{"compound": "rhombohedral YTi₂Fe₉", "space_group": "R-3m, #166", "method": "r²SCAN+DMFT at 600 K with a fixed double counting", "relative change in resistivity for a tenfold reduction in the assumed scattering rate [%]": 9, "electronic contribution to the thermal conductivity of the paramagnetic phase at 600 K (DMFT) [W/(m K)]": 14.3}
{"compound": "CaSe2", "space_group": "P4/nmm", "method": "r2SCAN meta-GGA", "calculated density [g/cc]": 4.56, "atomization energy per atom [eV per atom]": 3.67, "total density of states (TDOS) at EF [per eV per atom]": 0.673}
{"compound": "tetragonal Dy₅As₄S", "space_group": "I4/m, #87", "method": "r2SCAN meta-GGA", "calculated density [g/cc]": 8.01, "ΔE vs. competing phases [meV atom⁻¹]": -1, "total density of states (TDOS) at EF [per eV per atom]": 0.18}
{"compound": "tetragonal Hf₅Cu₃", "space_group": "P4/mmm, #123", "method": "r2SCAN meta-GGA", "calculated density [g/cc]": 12.43, "ΔE vs. competing phases [meV atom⁻¹]": 33, "atomization energy per atom [eV per atom]": 5.56, "total density of states (TDOS) at EF [per eV per atom]": 0.65}
{"compound": "rhombohedral Y₄BiTe₃", "space_group": "R-3m, #166", "method": "r²SCAN+D4", "calculated density [g/cc]": 6.65, "ΔE vs. competing phases [meV atom⁻¹]": 24, "total density of states (TDOS) at EF [per eV per atom]": 0.50}
{"compound": "CaDy3Mn4Si4", "space_group": "P4mm", "method": "r2SCAN meta-GGA", "bulk elastic modulus [GPa]": 78}
{"compound": "rhombohedral K₃Ag₃P₂", "space_group": "R-3m, #166", "method": "r²SCAN+rVV10", "net spin moment [μB/atom]": 0.00}
{"compound": "monoclinic Lu₂Mo₂C₃", "space_group": "C2/m, #12", "method": "r²SCAN, from the optical spectrum", "Drude plasma frequency [eV]": 2.80}
{"compound": "orthorhombic MgBe₂Te₃", "space_group": "Cmc2₁, #36", "method": "HSE06 hybrid DFT", "calculated direct band gap [eV]": 3.37}
{"compound": "triclinic KC₂O₂N₅(112)", "space_group": "P-1, #2", "method": "r2SCAN meta-GGA", "valence band maximum below the vacuum level [eV]": 5.95}
{"compound": "orthorhombic RaGe₆N₈", "space_group": "Imm2, #44", "method": "r2SCAN meta-GGA", "Λ at κ_cum/κL = 0.5 (r2SCAN phonon BTE, 300 K) [nm]": 31.3, "Tr(κL)/3 of the isotopically pure material at 300 K (BTE, r2SCAN functional) [W/(m K)]": 11.07, "proportion of heat-carrying phonon scattering due to four-phonon interactions in an r2SCAN BTE calculation at 300 K [%]": 9.1}
{"compound": "tetragonal lithium calcium orthosilicate", "space_group": "I-42m, #121", "method": "r²SCANh", "calculated direct band gap [eV]": 7.67, "calculated density [g/cc]": 2.99, "ΔE vs. competing phases [meV atom⁻¹]": -19}
{"compound": "kotoite-type trinickel diborate", "method": "r2SCAN meta-GGA", "max. atomic moment [Bohr magnetons]": 1.66, "Js [T]": 0.00, "energy gain of the FM state over the most stable alternative spin configuration [meV per magnetic atom]": -9}
{"compound": "orthorhombic MgNi₂Sn₂", "space_group": "Pmmn, #59", "method": "r2SCAN meta-GGA", "rigidity modulus [GPa]": 54, "tensile modulus [GPa]": 138}
{"compound": "monoclinic Na₆Ni₃MnSb₂O₁₂", "space_group": "P2, #3", "method": "HSE06, on the structure from r²SCAN+U, of the electrons alone, at long wavelengths", "birefringence": 0.212, "RI": 1.836}
{"compound": "cubic caesium hexachlororuthenate(IV)", "space_group": "Fm-3m, #225", "method": "time-dependent r²SCAN", "main EELS peak energy (TDDFT) [eV]": 23.4}
{"compound": "trigonal CaCd₂P₂", "space_group": "P-3m1, #164", "system": "temperature: 300, carriers: electrons, doping: 19", "method": "AMSET in r²SCAN", "n-type carrier mobility at 300 K computed with AMSET [cm² V⁻¹ s⁻¹]": 343, "thermoelectric power from AMSET for 10¹⁹ electrons/cm³ at 300 K [μV/K]": -132, "(S²σ)_max (n-type, T = 300 K, AMSET) [μW/(cm K²)]": 10.8}
{"compound": "hexagonal TiNb₃S₆", "space_group": "P6₃22, #182", "method": "r2SCAN meta-GGA", "volume-normalized absorption cross-section of a small spherical particle in water, averaged over λ = 400–700 nm [μm² per μm³]": 10.7}
{"compound": "triclinic Bi₄(P₂Se₆)₃(001)", "space_group": "P-1, #2", "method": "r²SCAN+rVV10", "surface energy σ [J m⁻²]": 0.20}
{"compound": "La3ZrSb5", "space_group": "P63/mcm", "method": "Meep, on r²SCAN+rVV10", "dense L/S contrast of the mask [%]": 92.3, "reticle-induced offset in best focus between two pitches [nm]": 11.9}
{"compound": "tetragonal SrAu₃Ga₄(111)", "space_group": "P4/mmm, #123", "method": "r2SCAN meta-GGA", "surface energy σ [J m⁻²]": 0.79}
{"compound": "rocksalt lanthanum monoantimonide", "space_group": "Fm-3m, #225", "method": "r2SCAN meta-GGA", "calculated density [g/cc]": 6.12, "ΔE vs. competing phases [meV atom⁻¹]": -291, "atomization energy per atom [eV per atom]": 4.77, "total density of states (TDOS) at EF [per eV per atom]": 0.06, "observed": "cohesive energy 913 kJ/mol (heats of formation)"}
{"compound": "orthorhombic chromium(III) vanadate", "space_group": "Cmcm, #63", "method": "r2SCAN meta-GGA", "calculated density [g/cc]": 4.04, "ΔE vs. competing phases [meV atom⁻¹]": -4, "atomization energy per atom [eV per atom]": 5.75}
{"compound": "312 MAX phase Ti₃GeC₂(10-10)", "method": "r2SCAN meta-GGA", "surface energy σ [J m⁻²]": 2.00}
{"compound": "orthorhombic ordered CdSe₀.₂₅S₀.₇₅", "space_group": "Pmn2₁, #31", "method": "r²SCAN+rVV10", "calculated density [g/cc]": 5.02, "ΔE vs. competing phases [meV atom⁻¹]": 2, "atomization energy per atom [eV per atom]": 2.93}
{"compound": "SrPd2Al5", "space_group": "P4mm", "method": "r2SCAN meta-GGA", "E_form [eV per atom]": -0.58}
{"compound": "Zr3O3N2", "space_group": "Cmcm", "method": "r2SCAN meta-GGA", "calculated energy band gap [eV]": 3.26}
{"compound": "monoclinic MnCrF₅", "space_group": "C2/c, #15", "method": "HSE06 hybrid DFT", "calculated energy band gap [eV]": 4.38}
{"compound": "rhombohedral PbSnTeSe", "space_group": "R3m, #160", "method": "HSE06+D3", "calculated direct band gap [eV]": 0.34, "calculated Eg (with SOC) [eV]": 0.12, "calculated density [g/cc]": 7.61, "ΔE vs. competing phases [meV atom⁻¹]": 29}
{"compound": "orthorhombic barium vanadium trisulfide", "space_group": "Cmc2₁, #36", "method": "r2SCAN meta-GGA", "TDDFT absorption depth at 30.4 nm [nm]": 86.2, "TDDFT absorption depth at 58.4 nm [nm]": 7.2, "TDDFT reflectance at 30.4 nm [%]": 0.30, "TDDFT reflectance at 58.4 nm [%]": 20.0}
{"compound": "orthorhombic Ba₄Cu₂Sc₂O₉", "space_group": "Fmmm, #69", "method": "r²SCAN+U", "calculated density [g/cc]": 5.54, "ΔE vs. competing phases [meV atom⁻¹]": 6}
{"compound": "orthorhombic Nb₄Cr₂Si₅", "space_group": "Ibam, #72", "method": "r2SCAN meta-GGA", "bulk elastic modulus [GPa]": 174}